| Compound | Case | experimental value | Method | Remark | Result |
|---|---|---|---|---|---|
| Pd (001) deposited on α-silicon nitride-structured Si3N4 (0001) | - | - | r²SCAN+rVV10 with HSE06 band edges | - | electron barrier 4.23 eV |
| N_Si at the NiSi2(001)/Si(001) interface | impurity sheet density 1.69×10¹⁴ cm⁻² | - | HSE06 | another sort of site lies lower; a nearly equal site gives another shift; this method puts another site lower; an idealized interface; the same calculation in r2SCAN failed its lab check | electron barrier 0.38 eV; hole barrier 0.77 eV |
| 1L h-BN/Pt3Sn (111) | - | - | r²SCAN+rVV10 with HSE06 band edges | - | electron barrier 3.595 eV; hole barrier 2.026 eV |
| PtSn4 on 3C-SiC(001) | - | - | r²SCAN with HSE06 band edges | this method failed its lab check | electron barrier 0.54 eV; hole barrier 1.69 eV |
| film of Hf on F-terminated diamond (100) | - | - | r²SCAN with HSE06 band edges | this method failed its lab check | electron barrier 0.90 eV; hole barrier 4.40 eV |
| a-Sc0.6Zr0.4O1.7 gate dielectric on 1L MoS2 | - | - | r²SCAN with hybrid band edges | a learned potential made the glass; this method failed its lab check | electron barrier 2.392 eV; hole barrier 1.156 eV |
| Mo2C (010) [Pbcn]/SiO2 (10-10) [P3_221] | - | - | r²SCAN+rVV10 with HSE06 band edges | this method failed a lab check: a barrier's change between two metals on one substrate | electron barrier 2.80 eV; hole barrier 5.07 eV |
| Cd(0001) on SrO-ended SrTiO3(001) (cubic perovskite structure) | - | - | r²SCAN+rVV10 with HSE06 band edges | - | electron barrier 1.04 eV |
| P6/mmm HfB2(11-20) on Pca21 HfO2(100) | - | - | r²SCAN+rVV10 with HSE06 band edges | this method failed a lab check: a barrier's change between two metals on one substrate | electron barrier 2.15 eV; hole barrier 3.89 eV |
| monolayer SnSe2 on Au(100) | - | - | r²SCAN+rVV10 with HSE06 band edges | this method failed a lab check: a barrier's change between two contacts, against spectra | electron barrier 0.028 eV; hole barrier 1.407 eV |
| TaN (10-11) [P-6m2]/CaGeN2 (110) [I-42d] | - | - | r²SCAN+rVV10 with HSE06 band edges | this method failed a lab check: a barrier's change between two metals on one substrate | electron barrier 1.31 eV; hole barrier 2.70 eV |
| 1L GeSe/W (111) | - | - | r²SCAN+rVV10 with HSE06 band edges | the sheet didn't stay whole; this method failed a lab check: a barrier's change between two contacts, against spectra | electron barrier 1.124 eV; hole barrier 0.747 eV |
| Ir (100) [Fm-3m]/ZnO (11-20) [P6_3mc] | - | Ir on ZnO: Schottky barrier for electrons = 0.69 eV ((0001) face, Zn-terminated, n-type) | r²SCAN+rVV10 with HSE06 band edges | this method failed a lab check: a barrier's change between two metals on one substrate | electron barrier 0.12 eV; hole barrier 2.40 eV |
| film of RuAl on 6H-SiC (0001) | - | - | r²SCAN with HSE06 band edges | this method failed its lab check | electron barrier 1.34 eV; hole barrier 1.57 eV |
| Cu(111) on TiO2(001) (anatase structure) | - | - | r²SCAN+rVV10 with HSE06 band edges | - | electron barrier 0.17 eV |
| I-4 Ti3Ge(110) on R-3m CdCN2(01-12) | - | - | r²SCAN+rVV10 with HSE06 band edges | this method failed a lab check: a barrier's change between two metals on one substrate | electron barrier 1.55 eV; hole barrier 2.05 eV |